First-principles data

| Formula | Space group | Functional | Average volume per atom [Å^3/atom] |
|---|---|---|---|
| HfIr$_2$In | I4/mmm, #139 | DFT-LDA | 16 |
| Ti2Sn3S4Se6 | P3m1 | r2SCAN+D3(BJ) | 23 |